Calculated properties

compound  case  functional  remark  integrated s spin density within the atom's PAW sphere [electrons]  p component of the local spin magnetization in the PAW sphere [electrons]  l = 2 spin population in the atom's PAW augmentation sphere [electrons]
amorphous InZnO_x (In/Zn = 5/1)  In atom (neighbours O at 2.08, 2.12, 2.19, 2.19, 2.22 and 2.29 Å; nearest metal In at 3.01 Å; 4.08 Å from the defect) at interstitial H (charge 0; as H on metal; nearest metals In at 2.0 Å, In at 2.1 Å, Zn at 3.1 Å, In at 3.2 Å and In at 3.5 Å)  LAK on r2SCAN geometries  a learned potential made the glass; the structure isn't a minimum in HSE06; this form is never the stable one in HSE06  -0.003  0.000  0.006